With r2SCAN+rVV10, we obtain for monoclinic P21/c ZrO$_{2}$ with 3.12% cation-site Mg doping and 1.56% of O sites vacant for charge compensation (clamped to the polar phase's (111) plane at +2% biaxial strain, in its own lowest orientation, one quasi-random Zr31MgO63 cell) a mean Bader charge of Mg of 1.77 e, a mean Bader charge of Zr of 2.68 e and a mean Bader charge of O of -1.34 e. With r2SCAN+rVV10, we obtain for antipolar orthorhombic Pbca Hf$_{0.5}$Zr$_{0.5}$O$_{2}$ with a magnesium cation fraction of 3.12% and a compensating oxygen-vacancy concentration of 1.56% of O sites (clamped to the polar phase's (001) plane at +2% biaxial strain, in its own lowest orientation, one quasi-random Zr16Hf15MgO63 cell) a mean Bader charge of Mg of 1.77 e, a mean Bader charge of Hf of 2.73 e, a mean Bader charge of Zr of 2.69 e and a mean Bader charge of O of -1.36 e. With r2SCAN+rVV10, we obtain for monoclinic (P21/c) HfO2 with Mg on 3.12% of the cation sites and compensating vacancies on 1.56% of the O sites (clamped to the polar phase's (111) plane at 0% biaxial strain, in its own lowest orientation, one quasi-random Hf31MgO63 cell) (remark: the monoclinic phase is strongly distorted) a mean Bader charge of Mg of 1.77 e, a mean Bader charge of Hf of 2.73 e and a mean Bader charge of O of -1.37 e. With r2SCAN+rVV10, we obtain for monoclinic P21/c ZrO$_{2}$ with 6.25% cation-site Mg doping and 3.12% of O sites vacant for charge compensation (clamped to the polar phase's (001) plane at -2% biaxial strain, in its own lowest orientation, one quasi-random Zr30Mg2O62 cell) a mean Bader charge of Mg of 1.76 e, a mean Bader charge of Zr of 2.67 e and a mean Bader charge of O of -1.35 e.